Compound; Space group; System; expt.; Functional; Result
Mg7SnY2; P4/mmm, tetragonal; -; -; r2SCAN; "crystallographic density Dx 3.16 g/cm³; energy relative to competing phases 103 meV/atom; atomisation energy per atom 2.49 eV atom⁻¹; Fermi-level density of states 0.59 per eV per atom"
Ni3Se8; R-3, rhombohedral; -; -; r2SCAN; "crystallographic density Dx 6.30 g/cm³; energy relative to competing phases 31 meV/atom; atomisation energy per atom 3.34 eV atom⁻¹; Fermi-level density of states 0.38 per eV per atom"
Al2Se2Te; Cc, monoclinic; -; -; r2SCAN+rVV10; "crystallographic density Dx 4.20 g/cm³; energy relative to competing phases 48 meV/atom; atomisation energy per atom 3.88 eV atom⁻¹"
B9Ir2Nb6; Fmmm, orthorhombic; -; -; r2SCAN; "crystallographic density Dx 9.48 g/cm³; energy relative to competing phases 82 meV/atom; atomisation energy per atom 7.08 eV atom⁻¹; Fermi-level density of states 0.33 per eV per atom"
LiPd2Sc; Fm-3m, cubic; -; -; r2SCAN; "crystallographic density Dx 6.99 g/cm³; energy relative to competing phases 26 meV/atom; atomisation energy per atom 4.17 eV atom⁻¹; Fermi-level density of states 0.45 per eV per atom"
indium sulfide; Ia-3, cubic; -; "In2S3 (I41/amd): cohesive energy 3.45 eV per atom (heats of formation); In2S3 (β, I41/amd): density 4.63 g/cm³ (300 K)"; r2SCAN+rVV10; "crystallographic density Dx 4.74 g/cm³; energy relative to competing phases 48 meV/atom; atomisation energy per atom 3.61 eV atom⁻¹"
CaO2; C2/c; no spin; CaO2 (I4/mmm): density 3.23 g/cm³; r2SCAN; "crystallographic density Dx 3.24 g/cm³; atomisation energy per atom 4.75 eV atom⁻¹"
ScFe6In2Sn4; P6/mmm; -; -; r2SCAN; "crystallographic density Dx 8.10 g/cm³; atomisation energy per atom 3.91 eV atom⁻¹; Fermi-level density of states 0.469 per eV per atom"
Al7Ru9; Pm-3m, cubic; -; -; r2SCAN; "crystallographic density Dx 8.51 g/cm³; energy relative to competing phases 18 meV/atom; atomisation energy per atom 5.72 eV atom⁻¹; Fermi-level density of states 0.68 per eV per atom"
monoclinic O4Pr2SiTe; -; -; O4Pr2SiTe (β, monoclinic): density 5.981 g/cm³ (single crystal, calculated from X-ray cell); r2SCAN; "crystallographic density Dx 5.86 g/cm³; energy relative to competing phases 5 meV/atom"
La3O; I4/mmm, tetragonal; -; -; r2SCAN; "crystallographic density Dx 6.34 g/cm³; energy relative to competing phases 42 meV/atom; atomisation energy per atom 5.15 eV atom⁻¹; Fermi-level density of states 0.53 per eV per atom"
O6Si2Zr; C2/c, monoclinic; -; -; r2SCAN; "crystallographic density Dx 3.50 g/cm³; energy relative to competing phases 58 meV/atom; atomisation energy per atom 6.77 eV atom⁻¹"
YScO3; Ibca; -; YScO3 (perovskite, Pnma): density 4.931 g/cm³ (from unit-cell volume); r2SCAN; "crystallographic density Dx 4.51 g/cm³; energy relative to competing phases 38 meV/atom; atomisation energy per atom 7.16 eV atom⁻¹"
ordered Ge0.0625Si0.9375C; Pm, monoclinic; -; -; r2SCAN+rVV10; "crystallographic density Dx 3.42 g/cm³; energy relative to competing phases 26 meV/atom; atomisation energy per atom 6.52 eV atom⁻¹"
Hf5Hg3Re3; P4/nmm, tetragonal; -; -; r2SCAN; "crystallographic density Dx 16.11 g/cm³; energy relative to competing phases 32 meV/atom; atomisation energy per atom 5.36 eV atom⁻¹; Fermi-level density of states 0.45 per eV per atom"
Pd3AsS5; P212121; -; -; r2SCAN; "crystallographic density Dx 5.52 g/cm³; energy relative to competing phases 42 meV/atom; atomisation energy per atom 3.65 eV atom⁻¹; Fermi-level density of states 0.32 per eV per atom"
Mn3MoN4; P6_3/mmc, hexagonal; -; -; r2SCAN; "crystallographic density Dx 6.84 g/cm³; energy relative to competing phases 7 meV/atom; atomisation energy per atom 4.92 eV atom⁻¹; Fermi-level density of states 0.12 per eV per atom"
CaLu2S6Zr; C2/m, monoclinic; -; -; r2SCAN+rVV10; "crystallographic density Dx 4.59 g/cm³; energy relative to competing phases 13 meV/atom; atomisation energy per atom 5.79 eV atom⁻¹"
enargite-type copper thiophosphate; -; -; -; r2SCAN; "crystallographic density Dx 4.24 g/cm³; energy relative to competing phases -64 meV/atom; atomisation energy per atom 3.73 eV atom⁻¹"
Ag2N9Ti8; P-3m1, trigonal; -; -; r2SCAN; "crystallographic density Dx 5.98 g/cm³; energy relative to competing phases 72 meV/atom; atomisation energy per atom 6.15 eV atom⁻¹; Fermi-level density of states 0.27 per eV per atom"
AsMoTe2; P-3m1, trigonal; -; -; optB86b-vdW; "crystallographic density Dx 6.99 g/cm³; energy relative to competing phases 13 meV/atom"
AlNb6Tc7; R-3, rhombohedral; -; -; r2SCAN; "crystallographic density Dx 9.59 g/cm³; energy relative to competing phases -5 meV/atom; atomisation energy per atom 6.58 eV atom⁻¹; Fermi-level density of states 0.50 per eV per atom"
KAg11Hg6Ge6S24; P1; no spin; -; r2SCANh; crystallographic density Dx 5.38 g/cm³
Bi2CsNb3O12Rb2; R-3m, rhombohedral; -; -; r2SCAN; "crystallographic density Dx 5.02 g/cm³; atomisation energy per atom 5.29 eV atom⁻¹"
SrY4Si3O13; P-6; -; -; r2SCAN; "crystallographic density Dx 4.66 g/cm³; energy relative to competing phases 8 meV/atom; atomisation energy per atom 6.86 eV atom⁻¹"
Hg(HF)F2·H2O; C2/m, monoclinic; -; -; r2SCAN+rVV10; "crystallographic density Dx 5.42 g/cm³; atomisation energy per atom 3.09 eV atom⁻¹"
CaSnSr; Pnma, orthorhombic; -; -; r2SCAN+rVV10; "crystallographic density Dx 3.96 g/cm³; energy relative to competing phases -36 meV/atom; atomisation energy per atom 3.36 eV atom⁻¹"
HfLi2MgN4Zr; P2/c, monoclinic; -; -; r2SCAN; "crystallographic density Dx 6.34 g/cm³; energy relative to competing phases 13 meV/atom; atomisation energy per atom 5.47 eV atom⁻¹"
Sc2ZrCd2B4; P-3m1; -; -; r2SCAN; "crystallographic density Dx 5.88 g/cm³; energy relative to competing phases 47 meV/atom; atomisation energy per atom 5.22 eV atom⁻¹; Fermi-level density of states 0.51 per eV per atom"
iron monoboride; R-3m, rhombohedral; -; FeB (Pnma): density 6.75 g/cm³; r2SCAN; "crystallographic density Dx 6.22 g/cm³; energy relative to competing phases 205 meV/atom; atomisation energy per atom 5.49 eV atom⁻¹; Fermi-level density of states 0.38 per eV per atom"
SiThTi; I4/mmm, tetragonal; -; -; r2SCAN; "crystallographic density Dx 7.68 g/cm³; energy relative to competing phases 39 meV/atom; atomisation energy per atom 5.71 eV atom⁻¹; Fermi-level density of states 0.73 per eV per atom"
Bi2Hf35O96Sn11; P2, monoclinic; -; -; r2SCAN; "crystallographic density Dx 8.94 g/cm³; energy relative to competing phases 43 meV/atom; atomisation energy per atom 6.93 eV atom⁻¹"